First-principles data

According to PBEsol, tetragonal Cd3Dy (I4/mmm) (-2.4% uniaxial deformation along [110]) has a volume of 22.1 Å³ per atom.
At the HSE06 level, tetragonal HgPbSe2 (P-4m2) shows a volume of 34.6 Å³ per atom.
At the SevenNet-l3i5 (machine-learned potential) level, orthorhombic In6AsS4 (Cmcm) shows a volume of 26.9 Å³ per atom.
According to PBEsol, FeSbP (Pmn21) has a volume of 15.8 Å³ per atom.